DFT results

Crystal; Space group; Case; Theory; N↑ − N↓ in the atom's Voronoi cell [electrons]
monoclinic zirconium oxide; P21/c; niobium substitutional on zirconium paired with an oxygen monovacancy (Nb_Zr–V_O), charge +2, spin 1/2, on the O site with 3 Zr at a mean 2.09 Å, about C1 symmetry, nucleus: Zr with 6 O at 2.04 to 2.24 Å, 3.57 Å from the atom with the most spin; PBEsol on HSE06 geometries; 0.077